Crystal  Symmetry  System  Functional  Work function Φ [eV]
perovskite-type LuRh$_{3}$B  -  (221) face  GGA-PBEsol  4.37
PdAg$_{6}$  R$\bar{3}$m  (0001) face  r²SCAN  4.01
ScTi$_{4}$N$_{6}$  Cmcm  (130) face  r²SCAN  3.19
Mg$_{3}$Nb$_{6}$O$_{11}$  P$\bar{3}$m1  (0001) face  GGA-PBEsol  3.29